Crystal	Space group	Theory	Result
NiPd3	Cmmm	PET-OMat-S (machine-learned potential)	bulk modulus 162 GPa
TiPdCuIn	F-43m	MS-PBEl	formation energy -0.43 eV/atom